Simulation summary

## a-InGaZnO$_4$, Ga atom (bonded to 5 O at 1.83 to 2.06 Å), pristine, quenched model 3
DFT-r2SCAN results
remark: such values missed their lab check; a learned potential made the glass
⁷¹Ga quadrupolar coupling constant C_Q: -21.3 MHz
quadrupolar asymmetry: 0.62

## gas-phase ion-pair formation e⁻ + ZnMe(NSi2H6) → Zn(NSi2H6)⁻ + CH3⁺ + e⁻
r2SCAN-D4//ωB97X-D3(BJ) results
remark: not checked against measurements
thermodynamic energy threshold E$_{thr}$ at 0 K: 11.15 eV

## the reaction ScI3* + H* → ScI2* + HI* on Sc/Si-terminated ScSi(010) (axes c < a < b)
r2SCAN+rVV10//rev-vdW-DF2 results
remark: this method puts whole depositions too far uphill
ΔE of reaction with adsorbates at infinite separation: 2.93 eV

## single Zn atom on suspended 1H-MoS$_2$ monolayer with a 21.8° 5-7 tilt grain boundary having S-S bonds
RPBE on r2SCAN+rVV10 geometries results
remark: the same calculation in r2SCAN+rVV10 missed its lab check; the saddle is unconfirmed
transition-state energy relative to the isolated atom, for passage through the sheet: 0.90 eV
energy relative to an adatom on the pristine sheet at the transition state for passing through: 0.74 eV

## two-step thermal ALD recipe for Rh on Rh(111) (Rh(EtCp)(chd) → H$_2$O), doses: 10 Pa for 2 s then 100 Pa for 10 s, with 5 s purges, chd: 1,3-cyclohexadiene
a mean-field microkinetic model on optB88-vdW//rev-vdW-DF2 (worse than guessing on published processes) results
remark: this model missed its lab check; the model has no sink for the precursor's carbon, so any that stays limits growth
lower bound of the atomic layer deposition temperature window, scanned over 50–400 °C: 350 °C

## exchange reaction In(CH$_3$)$_3$(g) + BCl$_3$(g) → In(CH$_3$)$_2$Cl(g) + BCl$_2$CH$_3$(g)
ωB97M-V//ωB97X-D3(BJ) results
Eckart tunnelling factor κ at 100 °C for the highest TS: 1.1
Eckart tunnelling factor κ at 200 °C for the highest TS: 1
Eckart tunnelling factor κ at 300 °C for the highest TS: 1
Eckart tunnelling factor κ at 400 °C for the highest TS: 1

## metal-insulator-metal stack (amorphous Al$_2$O$_3$, TiN(001) electrodes, O excess of 5.2 atoms/nm²), Al atom (bonded to 4 O at 1.76 to 1.87 Å; bonded to the added O; 3.2 Å into the amorphous Al2O3 from the electrode's outer plane) at interstitial O (2.1 Å into the amorphous Al2O3 from the electrode's outer plane) in a stack
r2SCAN ΔSCF results
remark: atoms' shifts narrowly missed their lab check; one small model of the interface; the stack has a lower, rebuilt form; includes a wider rearrangement of the stack; atoms move off their sites; the shift's zero is unsure by a few tenths of an eV; the frozen core made Al's shifts 12% off in test molecules
Al 2p XPS chemical shift from the mean binding energy 3–5.5 Å from the metal electrode in defect-free amorphous Al$_2$O$_3$: 0.24 eV

## nitrogen solute at the Σ3[1$\bar{1}$0](112) symmetrical tilt grain boundary in body-centered cubic tungsten, energetically preferred site, 0.74 nm² of boundary area per solute atom
DFT-r2SCAN results
nearest W neighbour distance from the N solute: 2.02 Å
Bader charge of solute N: -1.66 e
Voronoi cell volume of the N solute: 9.4 Å3

## amorphous SiO2 with 4.1 OH per nm², reaction O-H* + Hf(MeCp)2Me(OMe) → O-Hf(MeCp)2(OMe)* + CH4 (Hf(MeCp)2Me(OMe) = methoxo(methyl)bis(methylcyclopentadienyl)hafnium) at a full inhibitor layer of (dimethylamino)trimethylsilane (bound by SiMe3(NMe2) + H* → SiC3H9* + C2H7N; 2.8 per nm²), 1.45 nm² cell
r2SCAN+rVV10 results
remark: not checked against measurements; a structure isn't fully relaxed; from a constrained structure, not a true saddle; one patch of a glass that a learned potential made; the slab has a lower form
ΔE$_{TS}$ (vs. separated reactants): 2.79 eV
reaction barrier from the adsorbed state: 3.49 eV
E$_{TS}$(inhibited) − E$_{TS}$(uninhibited), each at its best site: 3.52 eV

## amorphous mixed oxide of indium, gallium and zinc in the atomic proportions 2:1:1, Zn atom (bonded to 4 O; 2.71 Å from the defect) at interstitial H (charge -1; as a hydroxyl; nearest metals In at 2.6 Å, Zn at 2.6 Å, In at 2.6 Å, In at 2.6 Å and Zn at 2.7 Å)
LAK on r2SCAN geometries results
remark: such values missed their lab check; a learned potential made the glass; it may ionize in a larger cell; metals trap two of the electrons, and in HSE06 such forms are almost never as stable as charge +1
⁶⁷Zn quadrupole coupling constant (C_Q): 18.3 MHz

## polar orthorhombic (Pca2_1) ZrO$_2$, Gd on 6.25% of cation sites, Sc on 6.25% of cation sites, compensating O vacancies on 3.12% of O sites, no applied stress, random alloy modelled by one Zr$_{28}$Gd$_2$Sc$_2$O$_{62}$ SQS, single-domain, axis convention: 1 the longest axis, 3 parallel to P on the fluorite-referenced branch
DFT (LDA) results
remark: not checked against measurements; a more distorted form of the stress-free polar phase is lower
piezo coefficient d33: -3.5 pm/V
piezo coefficient d31: 6.3 pm/V
piezo coefficient d32: -5.5 pm/V
piezo coefficient d15: 2.1 pm/V
piezo coefficient d24: 14.0 pm/V
effective thin-film piezoelectric constant d33,f, clamped in plane, along c: -3.25 pm/V

## adsorption structure of CF$_3$COOH on bare, non-hydroxylated α-Al$_2$O$_3$(0001), coverage 0.73 per nm², reacted: split into C2O2F3 (on Al) and H (on O), 1 O-H bond opened
r2SCAN+rVV10 results
remark: not checked against measurements; other products may be lower
reactive adsorption energy from the gas (negative if exothermic): -2.65 eV

## an N vacancy near the interface of Si3N4 on Si(001), 2.3 Å into the amorphous Si3N4 from interface 2, at a site bonded to 3 Si, Fermi level at the VBM of Si, against N2 molecules
DFT-r2SCAN results
remark: one site in one model; includes a wider rearrangement of the stack; probably a metastable form; not checked against measurements
E$_f$ (q = -1): 4.23 eV

## amorphous In-Ga-Zn oxide (In:Ga:Zn = 1:1:4), O atom (bonded to 1 In, 1 Ga and 2 Zn; 2.85 Å from the defect) (the lower in coupling of 2 such) at an O vacancy (charge 0; the missing O was bonded to 1 Ga and 2 Zn; nearest metals Ga at 1.5 Å, Zn at 1.7 Å, Zn at 1.7 Å, Zn at 3.4 Å and Zn at 3.4 Å)
HSE06 on r2SCAN geometries results
remark: such values missed their lab check; a learned potential made the glass
NQCC C_Q for ¹⁷O: 1.75 MHz

## V_Si near the HfO$_2$/Si(001) interface, 4-fold Si-coordinated site in Si, 1.7 Å away from interface 1, where the upper Si(001) face meets HfO$_2$
HISS results
remark: one site in one model; the carrier is trapped on other atoms nearby; not converged with the cell's size; the same calculation in HSE06 missed its lab check
effective Hubbard correlation energy U of the defect at charge -1: 0.66 eV

## Cu (111), bare, reaction HfCp2Cl2 → C10H9Cl2Hf* + H* (by C-H scission; HfCp2Cl2 = dichlorobis(cyclopentadienyl)hafnium), A = 0.88 nm² per cell
r2SCAN+rVV10 results
remark: this method missed its lab check on barriers
reaction barrier from the adsorbed state: 1.09 eV
ΔE$_{TS}$ (vs. separated reactants): 0.10 eV